transition-state theory on RPBE with r2SCAN+rVV10's prefactor gives a single W adatom on Cu(110) under 1.5% of biaxial compression (remark: not checked against measurements; the adatom is metastable, as it's lower once it enters or rearranges the surface; the adatom is partly embedded, or the surface buckles under it; the prefactor is assumed, and may be tenfold off; only a scale, as the barrier is under 3 kT) a rate per path of exchange with a surface atom (25 °C) of 2.8e+12 s⁻¹, a rate per path of exchange with a surface atom (100 °C) of 3.3e+12 s⁻¹, a rate per path of exchange with a surface atom (250 °C) of 3.9e+12 s⁻¹ and a rate per path of exchange with a surface atom (400 °C) of 4.3e+12 s⁻¹.
transition-state theory on r2SCAN+rVV10 gives a single Cu adatom on Al(111) with both in-plane lattice constants reduced by 3% (remark: not checked against measurements; the prefactor is assumed, and may be tenfold off) a rate per path of exchange with a surface atom (25 °C) of 1400 s⁻¹, a rate per path of exchange with a surface atom (100 °C) of 100000 s⁻¹, a rate per path of exchange with a surface atom (250 °C) of 1.3e+07 s⁻¹ and a rate per path of exchange with a surface atom (400 °C) of 1.9e+08 s⁻¹.
transition-state theory on RPBE with PBEsol's prefactor gives a single Zn adatom on Rh(110) (remark: the same calculation in r2SCAN+rVV10 missed its lab check on barriers; the prefactor is assumed, and may be tenfold off) a rate per path of exchange with a surface atom (25 °C) of 0.062 s⁻¹, a rate per path of exchange with a surface atom (100 °C) of 33 s⁻¹, a rate per path of exchange with a surface atom (250 °C) of 41000 s⁻¹ and a rate per path of exchange with a surface atom (400 °C) of 2.2e+06 s⁻¹.
transition-state theory on r2SCAN+rVV10 predicts that an isolated Al adatom on Au(111) under 3% biaxial tensile strain (remark: not checked against measurements; the adatom is metastable, as it's lower once it enters or rearranges the surface; the prefactor is assumed, and may be tenfold off; only a scale, as the barrier is under 3 kT) has a rate per path of exchange with a surface atom (25 °C) of 2.9e+11 s⁻¹, a rate per path of exchange with a surface atom (100 °C) of 5.3e+11 s⁻¹, a rate per path of exchange with a surface atom (250 °C) of 1e+12 s⁻¹ and a rate per path of exchange with a surface atom (400 °C) of 1.5e+12 s⁻¹.